First-principles data

α-iodic acid | r2SCAN+rVV10 | elastic constant C11 42.2 GPa | elastic constant C12 22.8 GPa | elastic constant C13 13.3 GPa | elastic constant C22 73.7 GPa | elastic constant C23 11.8 GPa | elastic constant C33 57.1 GPa
V2RuPt8 (space group C2/m) | r2SCAN | V 3d PDOS at EF (states/eV/V atom) 1.29 | Ru 4d PDOS at EF (states/eV/Ru atom) 1.64 | Pt 5d PDOS at EF (states/eV/Pt atom) 0.57